Computed values

| Compound | Space group | System | Method | Remark | Highest optical phonon frequency at Γ [1/cm] |
|---|---|---|---|---|---|
| Sr2MoO5 | C2 | pressure: 6 GPa | PET-OMAD-S (machine-learned potential) | without LO-TO splitting | 804 |
| CoWN2 | P63mc | - | PET-OMat-S (machine-learned potential) | not the ground state; without LO-TO splitting | 752 |
| SrGaPO | P3m1 | - | MACE-MPA-0 (machine-learned potential) | without LO-TO splitting | 502 |
| HfTiVN3 | P3m1 | - | PET-OMat-S (machine-learned potential) | without LO-TO splitting | 553 |
| VMn3Sn2C2 | P3m1 | - | DFT (r2SCAN) | without LO-TO splitting | 616 |
| AuPS2 | Pm | - | r²SCAN+D3(BJ) | without LO-TO splitting | 594 |
| titanium triselenide | P21/m | shear strain of +1.2% between the [010] and [100] directions | rVV10 | without LO-TO splitting | 308 |
| ZrV4Hf | F-43m | at the lattice parameters of ZrV4W | hybrid DFT (HSE06) | without LO-TO splitting | 216 |